Calculated properties

Q: What does PBEsol ΔSCF on r2SCAN+rVV10 geometries give for a C atom (bonded to 2 O and C, and to O of the surface) of intact adsorbed CF3COOH on bare α-Al2O3 (0001) substrate (at a coverage of 0.73/nm²) (remark: its lab check passed, but had no case like this; at best metastable, as a reacted form is lower; a bond of the surface opens)?
A: The core-level C 1s binding energy (from the vacuum level of the adsorbate-free surface, calibrated to one measured line) is 294.66 eV.